Formula & Space group & Case & Functional & Remark & γ_surf [J m-2] \\
\hline
TiTa₂NbC₄(110) & P4mm & slab thickness = 4.4 Å & r2SCAN & - & 1.86 \\
K₂NaNbSe₄(100) & I-42m & slab thickness = 4.0 Å & r2SCAN & - & 0.22 \\
CaAs₂(001) & Pnma & slab thickness = 10.4 Å & mBEEF & doubtful: it includes the strain energy of another functional's geometry & 0.66 \\
Cr₂ZrS₄(001) & C2/m & slab thickness = 16.2 Å & PBEsol & - & 0.44 \\
D024 ZrPt₃(0001) & P6₃/mmc & slab thickness = 20.8 Å & LDA & doubtful: it includes the strain energy of another functional's geometry & 2.48 \\
TiCoNiZn(100) & I-4m2 & slab thickness = 7.7 Å & SCAN+rVV10 & doubtful: it includes the strain energy of another functional's geometry & 2.65 \\
Al6PAs5 & C2 & (100) surface, 12.0 Å film & MACE-MPA-0 (machine-learned potential) & - & 0.64 \\
Ag₄SnSe₅(001) & I4/m & slab thickness = 8.2 Å & HISS & doubtful: it includes the strain energy of another functional's geometry & 0.32 \\